We ran r2SCAN+DMFT on the frontier bands at 600 K with U = 4.1 eV, paramagnetic on Ti2O3 (Pbcn) (u: 4.1, bands: r2scan, kelvin: 600) and found that its paramagnetic-state persistent on-site moment (one Cartesian component) from dynamical mean-field theory on the frontier bands is 0.9 μB.